Calculated properties

With r2SCAN, we obtain for Sc3Ru2Ga (No. 123) a N(E_F) of 0.48 per eV per atom. Calculations on FeNiCu (No. 129) with r2SCAN yield a N(E_F) of 0.77 per eV per atom. With r2SCAN, we obtain for CoNi3Pt12 (No. 123) a N(E_F) of 1.16 per eV per atom. With r2SCAN, we obtain for V6AuGe (No. 200) a N(E_F) of 1.10 per eV per atom. Calculations on VFe4Ga3 (No. 69) with r2SCAN yield a N(E_F) of 0.39 per eV per atom. Calculations on Hf3Fe4Ge4 (Immm) with r2SCAN yield a N(E_F) of 0.41 per eV per atom. With r2SCAN, we obtain for Ni3RhGe4 (No. 6) a N(E_F) of 0.27 per eV per atom. Calculations on Y2CoP (No. 11) with r2SCAN yield a N(E_F) of 0.34 per eV per atom. With r2SCAN, we obtain for Y4ZnGa3 (No. 44) a N(E_F) of 0.58 per eV per atom. Calculations on SrPdZn11 (No. 12) with r2SCAN yield a N(E_F) of 0.36 per eV per atom. With r2SCAN, we obtain for Cr2TiTe4 (Cm) a N(E_F) of 0.35 per eV per atom. With r²SCAN+rVV10, we obtain for Ta2WSe6 (C2/m) a N(E_F) of 0.28 per eV per atom.